Calculated properties

Zr substituting for In (site 2 of 2) in Gd3InO6 [R-3] (1 in 4) was studied in r²SCAN, where its net spin moment of the cell equals 85 μB and its largest spin moment on one atom equals 6.924 μB.
A neutral In vacancy (site 3 of 6) in In3PAs2 [P3m1] (48-atom cell) was studied in r²SCAN (remark: doubtful: the moment doesn't fit the electron count, so bands are partly filled on this k-mesh), where its net spin moment of the cell equals 0.556 μB and its largest spin moment on one atom equals 0.123 μB.
A Mn-on-Ni substitution in tetragonal KNa2NiO2 [I4/mmm] (1 in 5) was studied in HISS, where its net spin moment of the cell equals 8 μB and its largest spin moment on one atom equals 3.478 μB.
A neutral Li interstitial in rhombohedral LaOH [R-3m] (24-atom cell) was studied in LDA, where its net spin moment of the cell equals 0.969 μB and its largest spin moment on one atom equals 0.037 μB.
The neutral Cl vacancy in PbFCl-type yttrium oxychloride (24-atom cell) was studied in r²SCAN, where its net spin moment of the cell equals 1 μB and its largest spin moment on one atom equals 0.066 μB.
The neutral Zn vacancy (site 5 of 5) in monoclinic Cd5Zn5S8Se2 [Cm] (40-atom cell) was studied in B1WC (remark: doubtful), where its net spin moment of the cell equals 0.500 μB and its largest spin moment on one atom equals 0.157 μB.
A Ga-on-Si substitution in monoclinic SiWO5 [C2/c] (1 in 4) was studied in SCAN+rVV10, where its net spin moment of the cell equals 1 μB and its largest spin moment on one atom equals 0.089 μB.
Within r²SCAN, a Ga-on-Zn substitution in monoclinic Sr2MnZnO2S2 [Cm] (1 in 4) (remark: doubtful) is found to have a net spin moment of the cell of 0.125 μB and a largest spin moment on one atom of 3.909 μB.
Within r2SCAN+D3(BJ), C substituting for Se (3-fold site) in rhombohedral Bi2Se3 [R-3m] (4.76% C) (remark: doubtful: the moment doesn't fit the electron count, so bands are partly filled on this k-mesh) is found to have a net spin moment of the cell of 1.781 μB and a largest spin moment on one atom of 0.764 μB.
A Ru-on-Cu substitution in delafossite copper indium oxide [R-3m] (1 in 7) was studied in PBEsol+SOC, where its net spin moment of the cell equals 3.038 μB, its largest spin moment on one atom equals 2.179 μB and its largest orbital moment on one atom, in size equals 0.417 μB.
The neutral Al vacancy (site 4 of 4) in rhombohedral CdAl4P4Se [R3m] (40-atom cell) was studied in rev-vdW-DF2, where its net spin moment of the cell equals 1 μB and its largest spin moment on one atom equals 0.109 μB.
Within PBEsol+SOC, a N-on-O substitution (site 3 of 5) in alpha-nickel molybdate (6.25% N) is found to have a net spin moment of the cell of 6.992 μB, a largest spin moment on one atom of 1.497 μB and a largest orbital moment on one atom, in size of 0.144 μB.
The neutral K vacancy in rhombohedral potassium tribromide [R-3m] (32-atom cell) was studied in r²SCAN, where its net spin moment of the cell equals 0.993 μB and its largest spin moment on one atom equals 0.050 μB.
A neutral Ti-on-Pt antisite defect in tetragonal Ti4Pt4GeSi3 [I-42m] (24-atom cell) was studied in r²SCAN, where its net spin moment of the cell equals 4 μB and its largest spin moment on one atom equals 1.229 μB.
Within PBEsol+D3(BJ), a neutral Cl vacancy in Rb2AuCl [R-3m] (28-atom cell) (remark: doubtful: the run may have ended in a false, metastable or unconverged electronic or spin state) is found to have a net spin moment of the cell of 0.000 μB and a largest spin moment on one atom of 0.000 μB.
Within MVS, a Pb-on-Sb substitution in tetragonal SrCaSb [I4/mmm] (1 in 10) is found to have a net spin moment of the cell of 1 μB and a largest spin moment on one atom of 0.010 μB.